{"formula": "rutile ZnF2", "sg": "P42/mnm", "case": "neutral F interstitial, 24-atom cell", "xc": "PBE", "total spin magnetic moment of the cell [μB]": 1, "maximum site-projected spin moment [μB]": 0.435}
{"formula": "ordered Ga0.5Al1.5O3", "sg": "R3", "case": "neutral Al vacancy defect (site 2 of 3), 40-site supercell", "xc": "PBEsol", "total spin magnetic moment of the cell [μB]": 3, "maximum site-projected spin moment [μB]": 0.341}
{"formula": "Ga5Al2Sb7", "sg": "Imm2", "case": "neutral Al vacancy defect, 28-site supercell", "xc": "PBEsol", "remark": "doubtful", "total spin magnetic moment of the cell [μB]": 0.170, "maximum site-projected spin moment [μB]": 0.025}
{"formula": "B1 ScN", "case": "neutral Sc vacancy defect, 32-site supercell", "xc": "RPBE", "total spin magnetic moment of the cell [μB]": 1.014, "maximum site-projected spin moment [μB]": 0.085}
{"formula": "ordered Hf0.5Ti0.5O2", "sg": "Pc", "case": "neutral Ti vacancy defect, 24-site supercell", "xc": "PBEsol", "total spin magnetic moment of the cell [μB]": 4, "maximum site-projected spin moment [μB]": 0.675}
{"formula": "RbNiCl3", "sg": "P63/mmc", "case": "neutral Cl vacancy defect, 30-site supercell", "xc": "vdW-DF-cx", "remark": "not the ground state", "total spin magnetic moment of the cell [μB]": 11, "maximum site-projected spin moment [μB]": 1.424}
{"formula": "ordered MoSSe0.5Te0.5", "sg": "P3m1", "case": "neutral Mo vacancy defect (next to 3 S and 3 Se), 24-site supercell", "xc": "PBE+D3(BJ)", "remark": "doubtful", "total spin magnetic moment of the cell [μB]": 0.456, "maximum site-projected spin moment [μB]": 0.090}
{"formula": "β-NaFeO2-type MgSiN2", "case": "neutral Si vacancy defect, 32-site supercell", "xc": "PBEsol", "total spin magnetic moment of the cell [μB]": 4, "maximum site-projected spin moment [μB]": 0.533}